| Compound | Symmetry | Case | Functional | Remark | Result |
|---|---|---|---|---|---|
| Ga$_2$TeSe | P3m1 | 2D sheet, 3-layer-thick film | r²SCAN | doubtful | ionisation energy 4.61 eV |
| Sr$_2$AgO$_4$ | I4/mmm | (001) surface plane, 18.7 Å thick | MACE-MPA-0 (machine-learned potential) | - | surface energy σ 0.62 J/m^2 |
| Si3N4 | - | (0001) film, about 7 Å thick | PBE | - | electron affinity (EA) 3.85 eV |
| ZnAg$_3$ | P6$_3$/mmc | (0001) surface plane, 6.9 Å thick | LDA | doubtful: it includes the strain energy of another functional's geometry | surface energy σ 1.14 J/m^2 |
| CsBiF6 | R-3 | (11-20) surface, 12.0 Å film | PBEsol | - | ionisation energy 9.56 eV |
| TlIn$_2$P$_3$ | P3m1 | - | PBEsol | - | formation enthalpy -0.07 eV atom⁻¹ |
| W$_2$AlSi$_3$ | P4mm | Sn$_{\mathrm{Si}}$ (next to 4 Al, 1 Si and 5 W), 1 of 12 replaced | PBEsol | doubtful: it includes the strain energy of another functional's geometry | substitution energy 1.67 eV |
| SnSiO$_4$ | Pc | neutral V$_{\mathrm{Sn}}$, 24 atoms per supercell | PBE+D3 | - | total magnetic moment per cell 2 μ_B; largest on-site spin moment 0.561 μ_B |